Simulation summary

Rh4As4Te3Se (R3) by r²SCAN -> volume 19.4 Å^3/atom